Simulation summary

[rev-vdW-DF2] α-cristobalite SiO2(101) slab bearing 4.9 single silanols (≡Si-OH) per square nanometer of surface, band of the antisymmetric Hf-Cl stretch of Cl bonded to Hf (mixed with the skeletal bend at Si bonded to four O; 2 modes per cell) at the reacting site after the step Si-O-H* + HfCl4 → Si-O-HfCl3* + HCl (earlier: SiCl4 binds at O-H and loses Cl as HCl, then H2O replaces the grafted group's Cl with OH, releasing HCl (three times)), simulation cell of 1.6 nm² (remark: the product may have lower forms): d_avg of the bonds involved in the stretching mode = 2.387 Å
[binary-encounter-Bethe (BEB) theory on G0W0 levels//ωB97X-D3(BJ)] gaseous GeH(NMe2)2, name: bis(dimethylamido)hydridogermanium (remark: not checked against measurements): energy of the electron-impact ionisation cross-section maximum = 70 eV
[RPBE//rev-vdW-DF2] reaction Si2H6* → 2 SiH3* on Rh(111) precovered with 2.5 Me-amd per nm², 1.57 nm² cell, Me-amd: N,N'-dimethylacetamidinate (remark: the path may rise further; only an estimate, as no saddle converged; further bonds break past the saddle): transition-state energy relative to the gas-phase reactant = 0.43 eV
[r2SCAN on r2SCAN+rVV10 geometries] InGaZnO4 (amorphous, 6.9 surface OH per nm²), O atom (in C6H15O3Ti; bonded to H and Ti; accepting an H bond from O) of the adsorbed product of the step O-Ti(OiPr)3* + H2O → O-Ti(OH)(OiPr)2* + iPrOH (earlier: Ti(OiPr)4 binds at O-H and loses OiPr as iPrOH), at a coverage of 0.86/nm² (remark: one small patch, and a learned potential made the glass; the surface is metastable, as it has a lower form; the product may have lower forms): Q_Bader of O (ground state) = -1.25 e, QTAIM charge of O in the presence of the core hole, including the hole's charge = -0.98 e, adsorbate Bader electron gain in the core-hole state (overstates charge transfer) = 0.21
[r2SCAN+rVV10] wurtzite Al0.67Sc0.33N(0001) film sandwiched between Ti-terminated TiN(111) electrodes under short-circuit conditions, 8 cation planes thick, ordered alloy with zigzag chains of the rarer cation, rock-salt TiN strained to fit the film, abrupt single-domain model, with 1/3 N removed and 1/3 O added for each outermost cation at its top interface, polarized toward the top interface, planes counted from the interface that the polarization points away from (remark: not checked against measurements; the electrode is strained by up to 5.6%): g(EF) for cation layer 1 = 0.052 per eV per cation, g(EF) for cation layer 2 = 0.0072 per eV per cation, g(EF) for cation layer 3 = 0.00076 per eV per cation, g(EF) for cation layer 4 = 0.00011 per eV per cation, g(EF) for cation layer 5 = 8.1e-05 per eV per cation, g(EF) for cation layer 6 = 0.00055 per eV per cation
[HSE] gallium(III) arsenide, Cr incorporated on the Ga sublattice, charge 0, spin 3/2, about C3v symmetry, nucleus: Cr with 4 As at 2.46 to 2.47 Å, part of the defect and with the most spin (remark: transition-metal guests' couplings missed their lab check; the orbital term is left out, and may be large): ⁵³Cr hyperfine tensor eigenvalue with the smallest absolute value = 4.93 MHz, ⁵³Cr principal hyperfine coupling constant (intermediate in magnitude) = 17.2 MHz, strongest principal component of the chromium-53 hyperfine interaction = 17.2 MHz, core-polarization contribution to the ⁵³Cr isotropic hyperfine constant = 63.2 MHz
[GGA-PBEsol] hydroxylated α-Al2O3(0001) slab bearing 15.3 bridging OH per square nanometer of surface, band of the Al-O stretch of OH bonded to two Al (mixed with the bend of OH bonded to two Al; one mode per cell) at the reacting site after the step O-H* + (O)2HfCl2* → (O)3HfCl* + HCl (earlier: HfCl4 binds at O-H and loses Cl as HCl, then the grafted group loses Cl as HCl to another O-H), simulation cell of 1.4 nm² (remark: the product may have lower forms): d_avg of the bonds involved in the stretching mode = 1.839 Å
[r2SCAN ΔSCF] 2H-WSe2 (P63/mmc), Re on W's site next to interstitial H, 2H polytype, at the measured lattice, charge 0, atom: Re with 6 Se at 2.44 to 2.58 Å and 2 W at 2.97 to 2.99 Å, part of the defect (remark: such values missed their lab check, which had only other elements; the frozen core may make Re's shifts too large): Re 4f binding energy minus that of rhenium substituting for tungsten in charge state +1 = -1.25 eV, initial-state term of ΔEB(Re 4f) (reference: Re on the W site, defect charge +1) = -1.32 eV, core-hole screening contribution to the Re 4f binding-energy shift with respect to substitutional Re_W with charge +1 = 0.07 eV